Calculated properties

At the r²SCAN level, a Zn atom (bonded to 4 O; 3.38 Å from the defect) at an O vacancy (charge 0; the missing O was bonded to 1 Ga and 3 Zn; nearest metals Ga at 1.4 Å, Zn at 1.6 Å, Zn at 2.2 Å, Zn at 2.3 Å and Zn at 3.2 Å) in amorphous Ga-Zn mixed oxide with a molar Ga-to-Zn ratio of 1:2 (remark: not checked against measurements; a learned potential made the glass; with the core hole its sign may differ) shows a Zn 1s XPS binding energy shift (initial-state approximation) referenced to the mean of all Zn sites in the defect-free film of -0.15 eV and a Zn 1s binding energy shift without final-state effects, relative to the same atom in the absence of the defect of 0.00 eV.

According to r²SCAN, a Zn atom (bonded to 4 O; 2.61 Å from the defect) at interstitial H (charge -1; as a hydroxyl; nearest metals Zn at 2.3 Å, Zn at 2.5 Å, Zn at 2.6 Å, Zn at 2.6 Å and Ga at 2.8 Å) in amorphous Ga-Zn oxide (Ga:Zn = 1:1) (remark: not checked against measurements; a learned potential made the glass; metals trap two of the electrons; without the cell's charged background, about 0.2 eV higher per unit of positive charge; with the core hole its sign may differ) has a Zn 1s XPS binding energy shift (initial-state approximation) referenced to the mean of all Zn sites in the defect-free film of 0.18 eV and a Zn 1s binding energy shift without final-state effects, relative to the same atom in the absence of the defect of 0.56 eV.

At the r²SCAN level, a Zn atom (neighbours O at 1.94 and 2.13 Å; H at 1.70 Å; nearest metal Zn at 2.43 Å; 1.61 Å from the defect) at an O vacancy with one H 2.4 Å away (charge -1; as H on metal; the missing O was bonded to 4 Zn; the metals nearest to the vacant site are Zn at 1.6 Å, Zn at 1.6 Å, Zn at 1.8 Å, Zn at 2.3 Å and Zn at 3.2 Å) in amorphous Ga-Zn oxide (Ga:Zn = 1:5) (remark: not checked against measurements; a learned potential made the glass; the structure isn't a minimum in HSE06; it may ionize in a larger cell; metals trap two of the electrons, and in HSE06 such forms are almost never as stable as charge +1; without the cell's charged background, about 0.2 eV higher per unit of positive charge; with the core hole its sign may differ) shows a Zn 1s XPS binding energy shift (initial-state approximation) referenced to the mean of all Zn sites in the defect-free film of 0.96 eV and a Zn 1s binding energy shift without final-state effects, relative to the same atom in the absence of the defect of 0.95 eV.

At the r²SCAN level, a Zn atom (neighbours O at 1.87, 1.89 and 1.90 Å; nearest metal Zn at 2.72 Å; 3.52 Å from the defect) at interstitial H (charge +1; as a hydroxyl; nearest metals Zn at 2.3 Å, Zn at 2.5 Å, In at 2.6 Å, In at 2.9 Å and Zn at 2.9 Å) in amorphous In-Zn mixed oxide with a molar In-to-Zn ratio of 1:3 (remark: not checked against measurements; a learned potential made the glass; includes a lasting rearrangement of the glass; without the cell's charged background, about 0.2 eV higher per unit of positive charge; with the core hole its sign may differ) shows a Zn 1s XPS binding energy shift (initial-state approximation) referenced to the mean of all Zn sites in the defect-free film of 0.88 eV and a Zn 1s binding energy shift without final-state effects, relative to the same atom in the absence of the defect of 0.77 eV.

At the r²SCAN level, a Zn atom (with a share of the trapped electrons; neighbours O at 1.98, 2.02 and 2.06 Å; nearest metal In at 2.71 Å; 1.79 Å from the defect) at an O vacancy with one H 3.9 Å away (charge -1; as H on metal; the missing O was bonded to 1 In and 3 Zn; the metals nearest to the vacant site are In at 1.7 Å, Zn at 1.8 Å, In at 2.4 Å, In at 2.5 Å and Zn at 3.2 Å) in amorphous In-Zn mixed oxide with a molar In-to-Zn ratio of 1:2 (remark: not checked against measurements; a learned potential made the glass; it may ionize in a larger cell; metals trap two of the electrons, and in HSE06 such forms are almost never as stable as charge +1; includes a lasting rearrangement of the glass; without the cell's charged background, about 0.2 eV higher per unit of positive charge; with the core hole its sign may differ) shows a Zn 1s XPS binding energy shift (initial-state approximation) referenced to the mean of all Zn sites in the defect-free film of 0.87 eV and a Zn 1s binding energy shift without final-state effects, relative to the same atom in the absence of the defect of 0.63 eV.